First-principles data

When BC (Fm-3m) is calculated with r2SCAN, the enthalpy of formation is 1.54 eV atom⁻¹.
When In4Se2S3 (C2/m) is calculated with r²SCAN+rVV10, the enthalpy of formation is -0.66 eV atom⁻¹.
We ran r2SCAN on BeMoRu3Si2 (Pnma) and found that its enthalpy of formation is -0.42 eV atom⁻¹.
We ran r²SCAN+rVV10 on ClCuPdSe2 (Pnma) and found that its enthalpy of formation is -0.45 eV atom⁻¹.
We ran r²SCAN+rVV10 on Cu3TaTe3S (R3m) and found that its enthalpy of formation is -0.39 eV atom⁻¹.
We ran r2SCAN on CoHf2MgNi2Sb3 (I-4m2) and found that its enthalpy of formation is -0.66 eV atom⁻¹.
We ran r²SCAN+rVV10 on Ba2InLiTe3 (P63mc) and found that its enthalpy of formation is -1.45 eV atom⁻¹.
We ran r2SCAN on B2O5Si (C2221) and found that its enthalpy of formation is -2.67 eV atom⁻¹.
When AlGeO3 (C2/m) is calculated with HSE06, the enthalpy of formation is -2.34 eV atom⁻¹.
We ran r²SCAN+D3 on Be2N (R-3m) and found that its enthalpy of formation is -0.48 eV atom⁻¹.
When ScAsS3 (P21/m) is calculated with r2SCAN, the enthalpy of formation is -1.13 eV atom⁻¹.
When NO5Sc8 (Pmmm) is calculated with r2SCAN, the enthalpy of formation is -2.57 eV atom⁻¹.
We ran HSE06 on LiCu2VSe4 (P-42m) and found that its enthalpy of formation is -0.77 eV atom⁻¹.
We ran r2SCAN on SSc2Se (P63/mmc) and found that its enthalpy of formation is -1.93 eV atom⁻¹.
When BGd2Si (Amm2) is calculated with r2SCAN, the enthalpy of formation is -0.56 eV atom⁻¹.
We ran vdW-DF3-opt2 on B4F2Mg3 (P-3m1) and found that its enthalpy of formation is -1.23 eV atom⁻¹.
When C2CaHf3N2 (P63/mmc) is calculated with r2SCAN, the enthalpy of formation is -1.42 eV atom⁻¹.
When Nb2TaTi (Fm-3m) is calculated with r2SCAN, the enthalpy of formation is 0.05 eV atom⁻¹.
Experiment gives PbS (rocksalt, Fm-3m) a formation enthalpy of -0.509 eV/atom (300 K). When lead sulphide (Pnma) is calculated with HSE06+D3, the enthalpy of formation is -0.59 eV atom⁻¹.
When BaMg2P4SrZn2 (P21/m) is calculated with r²SCAN+rVV10, the enthalpy of formation is -0.93 eV atom⁻¹.
In experiments on NbO2 (I), the formation enthalpy is -794.96 kJ/mol (single crystal, 298.15 K, oxygen bomb calorimetry). When niobium dioxide (I41/a) is calculated with r²SCAN+rVV10, the enthalpy of formation is -2.85 eV atom⁻¹.
We ran r2SCAN on B2BeSi2 (Pnma) and found that its enthalpy of formation is 0.08 eV atom⁻¹.
When NNbO3Zr (P21/c) is calculated with HSE06, the enthalpy of formation is -2.71 eV atom⁻¹.
When cubic Laves phase LaOs2 is calculated with r2SCAN, the enthalpy of formation is -0.03 eV atom⁻¹.
When Ag4Zn (Pnma) is calculated with r2SCAN, the enthalpy of formation is -0.01 eV atom⁻¹.
We ran rev-vdW-DF2 on As2Bi2Tl (R-3m) and found that its enthalpy of formation is 0.09 eV atom⁻¹.
When BrF2IO2Sn4 (Pmna) is calculated with r2SCAN, the enthalpy of formation is -1.45 eV atom⁻¹.
When RbBa4Zr4N8F (P4/nmm) is calculated with r2SCAN, the enthalpy of formation is -1.67 eV atom⁻¹.
We ran r2SCAN on BePtS2 (P42/mmc) and found that its enthalpy of formation is -0.83 eV atom⁻¹.
When MgTe2Zn (Pna21) is calculated with HSE06, the enthalpy of formation is -0.82 eV atom⁻¹.
We ran r2SCAN on Na3Sc2Se3 (R-3m) and found that its enthalpy of formation is -1.35 eV atom⁻¹.
We ran r2SCAN on Ca2Sn (I4/mmm) and found that its enthalpy of formation is -0.43 eV atom⁻¹.